orthorhombic Ba$_2$SiO$_4$ (Pnma); HSE; calculated minimum direct band gap: 6.42 eV
tetragonal ordered CdSe$_{0.5}$S$_{0.5}$ (P-4m2); HSE06+D3; calculated minimum direct band gap: 1.82 eV; calculated band gap with SOC: 1.72 eV; ρ: 5.35 g cm⁻³; energy relative to competing phases: 7 meV/atom
orthorhombic BaZnOSe (Cmcm); r2SCANh; calculated minimum direct band gap: 3.06 eV; ρ: 5.92 g cm⁻³; energy relative to competing phases: 35 meV/atom
TlPaO3 (Fd-3m); HSE; calculated minimum direct band gap: 2.25 eV